Calculations on the (31-3) surface of YAl3N4 in Cm (ending in N over YAl3N2, from the bulk band edges) with hybrid DFT (HSE06) yield an IP of 4.87 eV.

With RPA+ on HSE06's orbitals, we obtain for migration of the Au interstitial in 3C-silicon carbide (+1 charge state) (remark: this method missed its lab check) an E_mig for diffusion in three dimensions of 1.69 eV.

Calculations on a CaMoO3(001) slab in P21/c, No. 14 (2 O termination above Ca) with r2SCAN+U yield a magnetic moment within the atomic spheres of the uppermost Mo atoms of 0.87 Bohr magnetons.

With DFT (r2SCAN), we obtain for the (3-2-12) surface of Hf6InN in R-3 (ending in Hf6InN over Hf6InN) an isotropic surface stress f (tensile positive) of 2.1 N/m.